{"formula": "Ba₂PCl", "sg": "R3̄m", "case": "(112̄0) slab, 4.6 Å thin film", "xc": "LDA", "surface energy per unit area [J m⁻²]": 0.59}
{"formula": "h-TiAl₂", "case": "(010) slab, 18.1 Å thin film", "xc": "LDA", "electronic density of states near the Fermi level (within about 0.2 eV) [states/eV per atom]": 0.448}
{"formula": "B82-Zr₂Al", "sg": "P6₃/mmc", "case": "neutral zirconium vacancy (11-fold site), 36-atom host supercell, Zr-rich regime", "xc": "PET-OMat-S (machine-learned potential)", "defect formation enthalpy ΔHf [eV]": 2.33}
{"formula": "ZnO", "sg": "F4̄3m", "case": "neutral oxygen vacancy, periodic cell with 32 atoms", "xc": "PBEsol", "average outward displacement of the defect's nearest neighbors [Å]": -0.212, "largest atomic shift in the host crystal [Å]": 0.212}
{"formula": "Co", "sg": "Fm-3m", "case": "(001) surface, 19.4 Å film", "xc": "PBE", "magnetic moment per atom [μB/atom]": 1.68}
{"formula": "ZrSn₂GeSi₂N₈", "sg": "Pm", "xc": "AM05", "remark": "doubtful: it includes the strain energy of another functional's geometry", "Sn₃GeSi₂N₈–Zr₃GeSi₂N₈ mixing energy (Pm endmembers as reference) [meV atom⁻¹]": -7.068}
{"formula": "WMo₂", "sg": "Fmmm", "xc": "SevenNet-l3i5 (machine-learned potential)", "atomic volume [Å^3/atom]": 16.0}
{"formula": "Ca₃Ag₃AsP₂", "sg": "P6̄2m", "xc": "r2SCAN", "highest phonon frequency at q = 0 for the cell used in the calculation [cm^-1]": 267.6, "CaAgP–CaAgAs mixing energy (P6̄2m endmembers as reference) [meV atom⁻¹]": -0.584}
{"formula": "Mg₂Zn", "case": "(001)-oriented film, thickness ~14 Å, In replacing the outermost Mg atoms", "xc": "PBEsol", "work function Φ [eV]": 4.00}
{"formula": "ordered In₀.₄Ga₀.₄Al₀.₂P", "sg": "R3m", "case": "(112̄0) slab, 4.0 Å thin film", "xc": "LDA", "E_vac − E_VBM [eV]": 5.62}
{"formula": "D023 ZrAl₃", "case": "tungsten replacing zirconium, doped with 12.5% tungsten", "xc": "r2SCAN", "electronic density of states near the Fermi level (within about 0.4 eV) [states/eV per atom]": 0.283}
{"formula": "SnS₂", "sg": "Fd3̄m", "case": "(001) slab, 10.5 Å thin film", "xc": "PBE", "surface energy per unit area [J m⁻²]": 0.29}
{"formula": "ordered Sc₂Mg₀.₅Zn₀.₅O₄", "sg": "F4̄3m", "xc": "rigid-ion Morse (force field)", "VRH shear modulus G [GPa]": 72.80, "E_VRH [GPa]": 190.1, "highest phonon frequency at q = 0 for the cell used in the calculation [cm^-1]": 740.3, "polycrystalline Poisson's ratio ν (Hill average)": 0.305, "longitudinal wave velocity of the polycrystalline aggregate [km s⁻¹]": 8.109, "polycrystalline transverse sound velocity [km s⁻¹]": 4.291}
{"formula": "Hf₂ZrCN₂", "sg": "P3m1", "case": "neutral nitrogen vacancy (next to 6 Hf), 24-atom simulation cell, with respect to the elemental phases", "xc": "PBEsol", "remark": "doubtful", "defect formation enthalpy ΔHf [eV]": 3.60}
{"formula": "NaSi2", "sg": "P4132", "case": "(001) surface, 4.8 Å film", "xc": "PBE", "remark": "doubtful: it includes the strain energy of another functional's geometry", "surface energy per unit area [J m⁻²]": 0.57}
{"formula": "WMo", "case": "(001) film, about 9 Å thick ({110} on the underlying cubic axes)", "xc": "PBE", "work function Φ [eV]": 4.69}
{"formula": "LaRhGe₃", "sg": "I4mm", "case": "(100) slab, 8.8 Å thin film", "xc": "LDA+SOC", "remark": "doubtful: it includes the strain energy of another functional's geometry", "surface energy per unit area [J m⁻²]": 1.25}
{"formula": "NaYC₂O₆", "sg": "C2", "case": "boron replacing carbon, substituted fraction x = 1/6", "xc": "PBE", "lattice parameter along the a axis [Å]": 7.056, "lattice constant b [Å]": 5.117, "unit-cell parameter c [Å]": 7.442, "average distance from the dopant site to its 3 nearest neighbors [Å]": 1.372, "volumetric strain based on volume per atom [%]": 1.324}
{"formula": "NaSnP", "sg": "P6₃mc", "case": "(112̄0) slab, 5.9 Å thin film", "xc": "r2SCAN", "CBM depth below vacuum [eV]": 3.16}
{"formula": "ordered InSbTe₂.₅Se₀.₅", "case": "freestanding sheet", "xc": "PET-OMat-S (machine-learned potential)", "enthalpy of mixing from the two-dimensional end members InSbSe₃ and InSbTe₃ of the same structure type [meV atom⁻¹]": 1.746}
{"formula": "orthorhombic CrB", "case": "copper replacing chromium, substituted fraction x = 1/12", "xc": "PBEsol", "electronic density of states near the Fermi level (within about 0.4 eV) [states/eV per atom]": 0.642}
{"formula": "HfSn₂GeO₈", "sg": "Immm", "xc": "PBEsol", "electron effective mass [mₑ]": 0.26}
{"formula": "Te", "case": "(001) film, about 10 Å thick, with Se for the outermost Te", "xc": "WC", "work function Φ [eV]": 5.58}
{"formula": "akimotoite (MgSiO₃)", "case": "(0001) slab, 4.6 Å thin film", "xc": "HSE06@PBE", "CBM depth below vacuum [eV]": 1.06}